First-principles data

formula & system & functional & remark & energy relative to the polar Pca21 phase [meV per formula unit] \\
\hline
antipolar orthorhombic (Pbca) HfO2 with Cd on 3.12% of the cation sites and compensating vacancies on 1.56% of the O sites & stress-free, one quasi-random Hf31CdO63 cell & r2SCAN+rVV10 & not checked against measurements & -17.8 \\
Y,F-codoped monoclinic ZrO₂ (P21/c) with Y on 12.5% of cation sites and F on 6.25% of anion sites & zero stress, one Zr₂₈Y₄O₆₀F₄ special quasirandom structure (SQS) & r2SCAN+rVV10 & not checked against measurements & -26.3 \\
monoclinic (P21/c) ZrO2 with La on 12.5% of the cation sites and compensating vacancies on 3.12% of the O sites, with the dopants filling adjacent cation planes in turn, normal to the polar phase's a axis & stress-free, Zr28La4O62 cell & r2SCAN meta-GGA & not checked against measurements; a more distorted form of the stress-free polar phase is lower & -28.8 \\
Ge-doped monoclinic ZrO₂ (P21/c) with 3.12% of cation sites doped and uncompensated O vacancies on 1.56% of O sites & zero stress, one Zr₃₁GeO₆₃ special quasirandom structure (SQS) & r2SCAN+rVV10 & not checked against measurements & -23.3 \\
monoclinic (P21/c) ZrO2 with Ca on 9.38% of the cation sites and compensating vacancies on 4.69% of the O sites & stress-free, one quasi-random Zr29Ca3O61 cell & r2SCAN+rVV10 & not checked against measurements; the polar phase is strongly distorted & -21.8 \\
antipolar orthorhombic (Pbca) HfO2 with Y on 6.25% of the cation sites and compensating vacancies on 1.56% of the O sites & stress-free, one quasi-random Hf30Y2O63 cell & DFT-LDA & not checked against measurements & -9.9 \\
tetragonal (P42/nmc) ZrO2 with Sn on 12.5% of the cation sites & stress-free, one quasi-random Zr28Sn4O64 cell & HSE06 on r2SCAN+rVV10 geometries & the same calculation in r2SCAN+rVV10 missed its lab check & 19.8 \\
antipolar orthorhombic (Pbca) ZrO₂ co-doped with 12.5 cat.% Lu and 12.5 cat.% Ta & zero stress, one Zr₂₄Lu₄Ta₄O₆₄ special quasirandom structure (SQS) & HSE06 on r2SCAN+rVV10 geometries & not checked against measurements & -7.1 \\
Sc-substituted m-phase Hf₀.₅Zr₀.₅O₂ (P21/c) with a Sc cation fraction of 6.25% and a compensating O-vacancy fraction of 1.56% & zero stress, one Hf₁₅Zr₁₅Sc₂O₆₃ special quasirandom structure (SQS) & HSE06 on r2SCAN+rVV10 geometries & not checked against measurements & -65.9 \\
12.5 cat.% Y-doped tetragonal (P42/nmc) ZrO₂ with charge-compensating vacancies on 3.12% of the oxygen sites and the dopants filling consecutive cation planes perpendicular to the c axis of the polar phase & fully relaxed Zr₂₈Y₄O₆₂ supercell & DFT (PBEsol) & the same calculation in r2SCAN+rVV10 missed its lab check; the polar phase is strongly distorted & -31.8 \\
Sc-substituted m-phase ZrO₂ (P21/c) with a Sc cation fraction of 12.5% and a compensating O-vacancy fraction of 3.12% & zero stress, one Zr₂₈Sc₄O₆₂ special quasirandom structure (SQS) & HSE06 on r2SCAN+rVV10 geometries & not checked against measurements; the polar phase is strongly distorted & -56.8 \\
Ge-doped t-ZrO₂ (P42/nmc) with 6.25% cation substitution and 3.12% of O sites vacant, the vacancies left uncompensated & zero stress, one Zr₃₀Ge₂O₆₂ special quasirandom structure (SQS) & DFT-LDA & the same calculation in r2SCAN+rVV10 missed its lab check & -29.7 \\
antipolar orthorhombic (Pbca) HfO2 with Y on 12.5% of the cation sites and F on 6.25% of the anion sites & stress-free, one quasi-random Hf28Y4O60F4 cell & r2SCAN+rVV10 & not checked against measurements & -15.4 \\
P42/nmc Hf₀.₅Zr₀.₅O₂ containing 6.25 cation% Ga, 6.25 cation% Sc and compensating vacancies on 3.12% of O sites & zero stress, one Hf₁₄Zr₁₄Ga₂Sc₂O₆₂ special quasirandom structure (SQS) & r2SCAN meta-GGA & the same calculation in r2SCAN+rVV10 missed its lab check; a more distorted form of the stress-free polar phase is lower & -11.9 \\
antipolar orthorhombic (Pbca) Hf0.5Zr0.5O2 with Al on 6.25% of the cation sites, Ce on 3.12% of the cation sites and compensating vacancies on 1.56% of the O sites & stress-free, one quasi-random Zr15Hf14Al2CeO63 cell & DFT (PBEsol) & not checked against measurements & -6.9 \\
antipolar orthorhombic (Pbca) Hf0.5Zr0.5O2 with Y on 6.25% of the cation sites, Ge on 3.12% of the cation sites and compensating vacancies on 1.56% of the O sites & stress-free, one quasi-random Zr15Hf14Y2GeO63 cell & DFT-LDA & not checked against measurements & -8.8 \\
orthorhombic Pbca (antipolar) ZrO₂ doped with Ge at a 3.12% cation-site fraction and made O-deficient by uncompensated vacancies on 3.12% of O sites & zero stress, one Zr₃₁GeO₆₂ special quasirandom structure (SQS) & r2SCAN+rVV10 & not checked against measurements & -1.4 \\
Bi-substituted m-phase ZrO₂ (P21/c) with a Bi cation fraction of 18.8% and a compensating O-vacancy fraction of 4.69% & zero stress, one Zr₂₆Bi₆O₆₁ special quasirandom structure (SQS) & HSE06 on r2SCAN+rVV10 geometries & not checked against measurements; a more distorted form of the stress-free polar phase is lower & -5.8 \\
antipolar orthorhombic (Pbca) HfO2 with Y on 6.25% of the cation sites, compensating vacancies on 1.56% of the O sites and uncompensated vacancies on 1.56% of the O sites & stress-free, one quasi-random Hf30Y2O62 cell & r2SCAN+rVV10 & not checked against measurements & -9.7 \\
antipolar orthorhombic (Pbca) HfO₂ co-doped with 6.25 cat.% In and 6.25 cat.% Ta & zero stress, one Hf₂₈In₂Ta₂O₆₄ special quasirandom structure (SQS) & DFT-LDA & not checked against measurements & -16.8 \\
antipolar orthorhombic (Pbca) ZrO₂ co-doped with 6.25 cat.% Sc and 6.25 cat.% Nb & zero stress, one Zr₂₈Sc₂Nb₂O₆₄ special quasirandom structure (SQS) & DFT-LDA & not checked against measurements & -11.5 \\
monoclinic (P21/c) Hf0.5Zr0.5O2 & stress-free, one quasi-random Hf16Zr16O64 cell & r2SCAN+rVV10 & not checked against measurements & -38.9 \\
Nd-doped tetragonal (P42/nmc) HfO₂ with Nd on 12.5% of cation sites and compensating vacancies on 3.12% of O sites & zero stress, one Hf₂₈Nd₄O₆₂ special quasirandom structure (SQS) & HSE06 on r2SCAN+rVV10 geometries & the same calculation in r2SCAN+rVV10 missed its lab check; the polar phase is strongly distorted; the tetragonal cell is distorted, and is tetragonal only on average & -8.9 \\
tetragonal (P42/nmc) ZrO2 with Er on 12.5% of the cation sites and compensating vacancies on 3.12% of the O sites & stress-free, one quasi-random Zr28Er4O62 cell & HSE06 on r2SCAN+rVV10 geometries & the same calculation in r2SCAN+rVV10 missed its lab check; a more distorted form of the stress-free polar phase is lower & -40.8 \\
P42/nmc tetragonal HfO₂:(Ta,N), Ta on 3.12% of cation sites, N on 1.56% of anion sites & zero stress, one Hf₃₁TaO₆₃N special quasirandom structure (SQS) & r2SCAN meta-GGA & the same calculation in r2SCAN+rVV10 missed its lab check; the tetragonal cell is distorted, and is tetragonal only on average & 74.1 \\
antipolar orthorhombic HfO₂ (Pbca) with 3.12% N substitution on the anion sublattice and 1.56% compensating vacancies on the O sublattice & fully relaxed Hf₃₂O₆₁N₂ supercell & HSE06 on r2SCAN+rVV10 geometries & not checked against measurements & -10.7 \\
m-phase HfO₂ (P21/c) containing lanthanum at 6.25% and niobium at 6.25% of all cations & zero stress, one Hf₂₈La₂Nb₂O₆₄ special quasirandom structure (SQS) & DFT-LDA & not checked against measurements & -27.3 \\
antipolar orthorhombic (Pbca) ZrO2 with Dy on 6.25% of the cation sites and compensating vacancies on 1.56% of the O sites & stress-free, one quasi-random Zr30Dy2O63 cell & HSE06 on r2SCAN+rVV10 geometries & not checked against measurements & -2.6 \\
tetragonal (P42/nmc) HfO2 with Sm on 6.25% of the cation sites and compensating vacancies on 1.56% of the O sites & stress-free, one quasi-random Hf30Sm2O63 cell & DFT (PBEsol) & the same calculation in r2SCAN+rVV10 missed its lab check; the tetragonal cell is distorted, and is tetragonal only on average & 28.4 \\
monoclinic P21/c Hf₀.₅Zr₀.₅O₂ doped with 9.38% Ti on the cation sites & zero stress, one Zr₁₅Hf₁₄Ti₃O₆₄ special quasirandom structure (SQS) & r2SCAN+rVV10 & not checked against measurements & -41.7 \\
antipolar orthorhombic (Pbca) HfO2 with Gd on 3.12% of the cation sites, Sc on 3.12% of the cation sites and compensating vacancies on 1.56% of the O sites & stress-free, one quasi-random Hf30GdScO63 cell & HSE06 on r2SCAN+rVV10 geometries & not checked against measurements & -10.1 \\
antipolar orthorhombic ZrO₂ (Pbca) with 6.25 cat.% La, 3.12 cat.% Ce and charge-compensating oxygen vacancies (1.56% of O sites) & zero stress, one Zr₂₉La₂CeO₆₃ special quasirandom structure (SQS) & r2SCAN+rVV10 & not checked against measurements & -5.2 \\